orthorhombic iron tetraboride (space group Pnnm), C atom occupying a B lattice site (CB) (7-fold site), doped with 3.12% carbon by PBEsol -> density of states within about 0.4 eV of the Fermi level 0.346 states/eV per atom